Calculated properties

HSE06 ΔSCF on r2SCAN+rVV10 geometries predicts that an O atom (in C9H17N2O3Ti; bonded to 2 O) of the adsorbed product of the step O-Ti(C5H5)(NMe2)2* + O3 → O-Ti(NMe2)2(C5H5O3)* (earlier: TiCp(NMe2)3 binds at O-H and loses NMe2 as HNMe2) on hydroxylated α-cristobalite SiO2(101) (single silanols, 4.9 OH/nm²) (θ = 0.61 nm⁻²) (remark: its lab check passed, but had no case like this; the product may have lower forms; less sure, as electrons probably drifted into a level that the hole pulls down) has a core-level O 1s binding energy (from the vacuum level of the adsorbate-free surface, calibrated to one measured line) of 540.58 eV and a core-level O 1s binding-energy shift (relative to the substrate's own line) of 2.63 eV.
r2SCAN molecular dynamics gives the recoil ejection of Si from the surface of (2×1) Si(100) dimer surface with NH2–dimer–H units, NH2 consistently on the same side of the row (Si kicked along the outward surface normal with 13.48 eV, bonded by 4 Si-Si bonds, 3.49 Å beneath the topmost atom, 1.18 nm² supercell, T = 0 K, single trajectory) a greatest force pulling the Si back of 6.02 eV/Å, a rise of the Si at the greatest force of 0.80 Å, an angle of its flight from the normal (as the Si comes clear) of 21 degrees, a kinetic energy of its lateral motion (as the Si comes clear) of 0.21 eV, a kinetic energy of the slab (as the Si comes clear) of 1.56 eV and a largest displacement in the slab (as the Si comes clear) of 2.84 Å.
HSE06 on r2SCAN geometries gives an O atom (bonded to 1 In and 3 Zn; 3.95 Å from the defect) at interstitial H (charge +1; as a hydroxyl; nearest metals Zn at 2.5 Å, In at 2.6 Å, Zn at 2.6 Å, Zn at 2.6 Å and In at 3.0 Å) in amorphous In-Zn-O with In:Zn = 1:2 (remark: such values missed their lab check; a learned potential made the glass; includes a lasting rearrangement of the glass) a quadrupole coupling C_Q of ¹⁷O of 2.77 MHz.
HISS gives As_O in monoclinic zirconia in P21/c, no. 14 (at the O site with 3 Zr neighbors (average distance 2.09 Å), spin moment 1 μB in the 0 charge state and 0 μB in the -1 charge state) (remark: it has rearranged away from the named sites; one charge is never the lowest (negative U); this method missed its lab check) a transition level above valence band (0/-1) of 3.98 eV and a transition level below conduction band (0/-1) of 2.15 eV.
r2SCAN+rVV10//rev-vdW-DF2 gives the reaction SiBrN(CH3)2* → N(CH3)2* + SiBr* on Si-terminated C49-TiSi2(021) (axes a < c < b) (remark: the same calculation in rev-vdW-DF2 missed its lab check) an activation barrier from the adsorbed reactant of 0.33 eV.
dielectric-dependent range-separated hybrid r2SCAN gives Nb on W's site beside C on S's site in free-standing monolayer 2H-WS2 (remark: such values missed their lab check) a transition level above valence band (+1/0) of 0.20 eV, a transition level below conduction band (+1/0) of 2.73 eV, a transition level relative to the vacuum level (+1/0) of -6.23 eV, a transition level above valence band (0/-1) of 1.13 eV, a transition level below conduction band (0/-1) of 1.80 eV and a transition level relative to the vacuum level (0/-1) of -5.30 eV.
hybrid DFT (HSE06) predicts that the v_O–v_O complex in rutile germanium dioxide in P42/mnm, no. 136 (charge +1, spin 1/2, about C2h symmetry, nucleus: O with 3 Ge at 1.86 to 1.87 Å, 1.86 Å from the atom with the most spin, mean of 2 alike) has a principal ¹⁷O hyperfine value (smallest in size) of -38.4 MHz, a principal ¹⁷O hyperfine value (middle in size) of -38.6 MHz, a principal ¹⁷O hyperfine value (largest in size) of -60.2 MHz and a core-polarization part of the isotropic ¹⁷O hyperfine coupling of 5.12 MHz.
hybrid DFT (HSE06) predicts that H interstitial in amorphous In-Ga-Zn-O (In:Ga:Zn = 2:3:1) (174-atom model no. 8, E_F = E_CBM, chemical potential from ½H2) (remark: a learned potential made the glass; the activation energy is too high, to judge by measurements) has a lowest formation energy plus long-range migration barrier (charge +1) of 0.39 eV.
DFT (r2SCAN) gives an In atom (bonded to 6 O and 1 H; to 6 O without the defect; 2.14 Å from the defect) at interstitial H (charge -1; as H on metal; nearest metals In at 1.8 Å, In at 1.9 Å, In at 2.1 Å, Zn at 3.1 Å and In at 3.4 Å) in amorphous In-Zn-O with In:Zn = 5:1 (remark: not checked against measurements; a learned potential made the glass; the structure isn't a minimum in HSE06; usually not the lowest form at this charge; without the cell's charged background, about 0.2 eV higher per unit of positive charge; with the core hole its sign may differ) an initial-state In 1s binding-energy shift (relative to its element's mean in the defect-free film) of 0.11 eV and an initial-state In 1s binding-energy shift (relative to the same atom without the defect) of 0.25 eV.
DD-r2SCAN predicts that the Ti_Si–H_i complex in β-silicon nitride (total magnetic moment 1 μB for q = 0 and 0 μB for q = -1, metastable configuration at q = -1) (remark: a lower electronic state was found; such values missed their lab check) has a relaxation energy (charge 0, from the geometry of charge -1) of 1.19 eV, a Huang Rhys factor (charge 0, from the geometry of charge -1) of 23, an effective phonon energy (charge 0, along the 0/-1 configuration coordinate) of 47 meV, a relaxation energy (charge -1, from the geometry of charge 0) of 0.92 eV, a Huang Rhys factor (charge -1, from the geometry of charge 0) of 18 and an effective phonon energy (charge -1, along the 0/-1 configuration coordinate) of 42 meV.
PBEsol (partly with r2SCAN force constants) + T-matrix and Boltzmann transport gives Pb_Zn in wurtzite zinc oxide (charge state 0, defect concentration 1×10²⁰ cm⁻³, orientational average) (remark: the same calculation in r2SCAN missed its lab check) a lattice thermal conductivity at 300 K (with only the defect's mass change) of 28.8 W/(m K) and a lattice thermal conductivity at 300 K (with only the defect's force-constant change) of 28.9 W/(m K).
optB88-vdW//rev-vdW-DF2 gives the reaction HI* → H* + I* on Ru/Si-terminated CsCl-type RuSi(110) precovered with 5.1 I per nm² (surface cell area 0.97 nm²) (remark: the same calculation in rev-vdW-DF2 missed its lab check on clean surfaces' barriers; any barrier to entering the layer is left out) an energy of the transition state relative to the gas-phase reactant of -0.27 eV.
r2SCAN+rVV10//rev-vdW-DF2 gives MoOI* → MoI* + O* on the Si-terminated Mo5Si3(110) surface (remark: the same calculation in rev-vdW-DF2 missed its lab check) an activation barrier from the adsorbed reactant of 0.48 eV.
HSE06 on r2SCAN geometries gives a Ga atom (bonded to 4 O; 3.89 Å from the defect) at interstitial H (charge +1; as a hydroxyl; nearest metals Zn at 2.4 Å, Zn at 2.5 Å, Ga at 2.6 Å, Zn at 2.7 Å and Ga at 3.4 Å) in amorphous Ga-Zn-O with Ga:Zn = 1:2 (remark: such values missed their lab check; a learned potential made the glass; includes a lasting rearrangement of the glass) a quadrupole coupling C_Q of ⁷¹Ga of 11.8 MHz.
DFT (r2SCAN) predicts that substitutional P on the Ta site in amorphous Cu50Ta50 (mean of the per-site values) (remark: this method missed its lab check; a learned potential made the glass; some hops differ from the host atom's; only 1 site gave a value; sites were chosen for an easy hop of the host's atom) has an activation energy of the vacancy hop relative to Ta's own (barrier difference less binding) of 0.48 eV.
r2SCAN on HSE06 geometries predicts that the F_C–Ge_Si complex in 4H-silicon carbide (4H polytype, charge 0, spin 1/2, on the hexagonal site of Si and the quasi-cubic site of C, about C1 symmetry, nucleus: C with 4 Si at 1.83 to 1.88 Å, 1.83 Å from the atom with the most spin) (remark: in a test radical the isotropic part was over 25% off the all-electron value) has an isotropic ¹³C hyperfine coupling a of 29.9 MHz and an axial ¹³C hyperfine coupling b (A∥ = a + 2b) of 2.57 MHz.